Computed values

amorphous Si62C38 at 2.255 g/cm³; r²SCAN+rVV10 (remark: a learned potential made the glass); elastic modulus (E): 129 GPa; average distance between bonded atoms: 2.019 angstrom; formation energy: 0.325 eV atom⁻¹; P: -5.1 GPa